First-principles data

AlAs (F-43m) at 6.25% Si occupancy of the As site (1.4×10²¹ Si atoms per cm³), periodically repeated neutral dopants, lattice constants fixed at the undoped r2SCAN values
functional: DFT (r2SCAN)
remark: not checked against measurements
⟨Δa/a⟩ expected on full cell relaxation: 0.073 %
(Δa/a)/N_dopant: 0.54 Å3
theoretical band gap change due to dopant-induced lattice strain alone: 0.003 eV

F-43m AlAs host with sulfur incorporated at 1.56% of the arsenic lattice positions (3.4×10²⁰ cm⁻³), periodically repeated neutral dopants, lattice constants fixed at the undoped r2SCAN values
functional: DFT (r2SCAN)
remark: not checked against measurements
⟨Δa/a⟩ expected on full cell relaxation: -0.094 %
(Δa/a)/N_dopant: -2.75 Å3
theoretical band gap change due to dopant-induced lattice strain alone: -0.004 eV